Computed values

harmonic transition-state theory on RPBE//rev-vdW-DF2 gives the reaction Al(hfac)I* → Al(hfac)* + I* on Al/Cu-terminated η2-CuAl(001) (axes b < c < a) (hfac: hexafluoroacetylacetonate) a log10 k_fwd (s⁻¹) at 200 °C of 6.3, a log10 k_fwd (s⁻¹) at 300 °C of 7.4, a log10 k_fwd (s⁻¹) at 400 °C of 8.2 and a log10 of the reverse rate constant in s⁻¹ at 300 °C, per site at unit coverages of 10.2.
harmonic transition-state theory on rev-vdW-DF2 predicts that the splitting of surface-bound CH₄ into surface-bound CH₃ and one hydrogen adatom on the molybdenum/silicon-terminated (110) face of tetragonal MoSi₂ (remark: this method missed its lab check on barriers) has a log10 k_fwd (s⁻¹) at 200 °C of 3.4, a log10 k_fwd (s⁻¹) at 300 °C of 4.8, a log10 k_fwd (s⁻¹) at 400 °C of 5.9, a log10 of the reverse rate constant in s⁻¹ at 300 °C, per site at unit coverages of 9.0 and a log10 of the probability of reaction per surface impingement from the gas at 300 °C of -6.9.
harmonic transition-state theory on r²SCAN+rVV10//rev-vdW-DF2 gives the reaction Ru(cyclo[CH2CHCHCHCHCH])(PhEt)* → Ru(PhEt)* + cyclo[CH2CHCHCHCHCH]* on Ru(10-15) (PhEt: ethylbenzene) (remark: the same calculation in rev-vdW-DF2 missed its lab check on barriers; an adsorbate's ring lies on the surface, and has nearly left its metal) a log10 k_fwd (s⁻¹) at 200 °C of 9.0, a log10 k_fwd (s⁻¹) at 300 °C of 9.6, a log10 k_fwd (s⁻¹) at 400 °C of 10.1 and a log10 of the reverse rate constant in s⁻¹ at 300 °C, per site at unit coverages of 1.6.
harmonic transition-state theory on rev-vdW-DF2 predicts that the reaction Pt(CH3)2(CO)2* + H* → Pt(CH3)(CO)2* + CH4* on Si-terminated PtSi(011) (axes b < a < c) precovered with 2.5 H per nm² (1.58 nm² cell) (remark: this method missed its lab check on clean surfaces' barriers; it may split as it lands; may be too fast, as any rise to the separated fragments isn't counted) has a lg(kf/s⁻¹) at 200 °C, site-normalised, unit coverages of 1.4, a lg(kf/s⁻¹) at 300 °C, site-normalised, unit coverages of 3.5 and a lg(kf/s⁻¹) at 400 °C, site-normalised, unit coverages of 4.9.
harmonic transition-state theory on r²SCAN+rVV10//rev-vdW-DF2 predicts that the elementary step CH₃CH₂I(ad) → CH₂CH₂I(ad) + H(ad) on acac-modified Rh(111) (ligand density 1.9 nm⁻²) (1.57 nm² cell, acac: acetylacetonate) (remark: the same calculation in rev-vdW-DF2 missed its lab check on clean surfaces' barriers; the slab's lower magnetic state isn't used) has a log10 k_fwd (s⁻¹) at 200 °C of 3.9, a log10 k_fwd (s⁻¹) at 300 °C of 5.4 and a log10 k_fwd (s⁻¹) at 400 °C of 6.4.
harmonic transition-state theory on optB88-vdW//rev-vdW-DF2 predicts that the dissociation of adsorbed SiHN(C(CH₃)(NCH(CH₃)₂))(CH(CH₃)₂) into adsorbed iPr-amd and adsorbed SiH on Co/Si-terminated CoSi₂(110) (iPr-amd: N,N'-diisopropylacetamidinate) (remark: the same calculation in rev-vdW-DF2 missed its lab check on barriers; the barrier may be too low, as DFT didn't follow the whole path) has a log10 k_fwd (s⁻¹) at 200 °C of 6.5, a log10 k_fwd (s⁻¹) at 300 °C of 7.7, a log10 k_fwd (s⁻¹) at 400 °C of 8.6 and a log10 of the reverse rate constant in s⁻¹ at 300 °C, per site at unit coverages of 3.3.
harmonic transition-state theory on RPBE//rev-vdW-DF2 gives the reaction Ni(EtCp)2* → Ni(EtCp)* + (EtCp)* on Al/Ni-terminated NiAl(110) precovered with 12.2 Al per nm² (1.64 nm² cell) (remark: DFT didn't follow the whole path; may be too fast, as any rise to the separated fragments isn't counted) a log10 k_fwd (s⁻¹) at 200 °C of 3.0, a log10 k_fwd (s⁻¹) at 300 °C of 4.7, a log10 k_fwd (s⁻¹) at 400 °C of 5.9 and a log10 of the probability of reaction per surface impingement from the gas at 300 °C of -14.7.
harmonic transition-state theory on optB88-vdW//rev-vdW-DF2 gives cleavage of iodine from surface-bound AlF₂I, with AlF₂ and I both staying adsorbed, on Ni₂Al₃(10-11) terminated by aluminum (remark: the same calculation in rev-vdW-DF2 missed its lab check on barriers) a log10 k_fwd (s⁻¹) at 200 °C of 9.9, a log10 k_fwd (s⁻¹) at 300 °C of 10.4, a log10 k_fwd (s⁻¹) at 400 °C of 10.8, a log10 of the reverse rate constant in s⁻¹ at 300 °C, per site at unit coverages of 10.5 and a log10 of the probability of reaction per surface impingement from the gas at 300 °C of 0.0.
harmonic transition-state theory on rev-vdW-DF2 predicts that the reaction Al(N(CH3)2)I* → AlI* + N(CH3)2* on Al/Cu-terminated θ-CuAl2(101) (remark: this method missed its lab check on barriers) has a log10 k_fwd (s⁻¹) at 200 °C of 6.4, a log10 k_fwd (s⁻¹) at 300 °C of 7.6, a log10 k_fwd (s⁻¹) at 400 °C of 8.5 and a log10 of the reverse rate constant in s⁻¹ at 300 °C, per site at unit coverages of 8.8.
harmonic transition-state theory on optB88-vdW//rev-vdW-DF2 gives the reaction Al(hfac)(CH3)2* → Al(CH3)2* + hfac* on Cu(111) (hfac: hexafluoroacetylacetonate) (remark: the same calculation in rev-vdW-DF2 missed its lab check on barriers; only an estimate, as no saddle converged) a log10 k_fwd (s⁻¹) at 200 °C of -4.9, a log10 k_fwd (s⁻¹) at 300 °C of -1.9, a log10 k_fwd (s⁻¹) at 400 °C of 0.2, a log10 of the reverse rate constant in s⁻¹ at 300 °C, per site at unit coverages of 8.1 and a log10 of the probability of reaction per surface impingement from the gas at 300 °C of -12.6.
harmonic transition-state theory on rev-vdW-DF2 predicts that Ru(CH₃C(CH)C(CH₂)CH₃)(CO)₃* → Ru(CO)₃* + CH₃C(CH)C(CH₂)CH₃* on the Al/Ru-terminated RuAl(110) surface (remark: this method missed its lab check on barriers; the barrier may be far too high, as the path may not begin at the reactant's lowest pose) has a log10 k_fwd (s⁻¹) at 200 °C of 5.1, a log10 k_fwd (s⁻¹) at 300 °C of 6.7, a log10 k_fwd (s⁻¹) at 400 °C of 7.9 and a log10 of the reverse rate constant in s⁻¹ at 300 °C, per site at unit coverages of 4.1.
harmonic transition-state theory on RPBE//rev-vdW-DF2 gives the reaction SiF3CH3* → CH3* + SiF3* on Ni/Si-terminated NiSi(010) (axes b < a < c) (remark: only an estimate, as no saddle converged; the reactant is unbound in this method, so this means little) a log10 k_fwd (s⁻¹) at 200 °C of -4.5, a log10 k_fwd (s⁻¹) at 300 °C of -1.8 and a log10 k_fwd (s⁻¹) at 400 °C of 0.1.